Cu10MgCa (space group Pmmm) was studied in r2SCAN, where its energy of formation equals -0.1 eV/atom.
Within r2SCAN, Ti3SiN2 (space group P6_3/mmc) is found to have an energy of formation of -1.5 eV/atom.
Within r2SCAN+rVV10, (C2H7ON4)(C2N3) (space group C2/c) is found to have an energy of formation of -0.2 eV/atom.
AlCuSeS (space group I2_12_12_1) was studied in r2SCAN, where its energy of formation equals -0.9 eV/atom.